CB₄Cl₆O (R3m) / r2SCAN+D3(BJ) / calculated smallest direct gap: 4.564 eV
MgBe₂Zn₂S₅ (R3m), R3m order with 40% unlike pairs / HSE06 hybrid DFT / calculated band gap: 4.04 eV
YGa₃ (Pm3̄m), on the lattice of YPt3 / r2SCAN meta-GGA / lowest optical phonon at the zone centre (negative if imaginary): 97.42 cm⁻¹
BaYLiTe3 (P21/m) / r2SCAN meta-GGA / mean electron mass: 0.42 m_e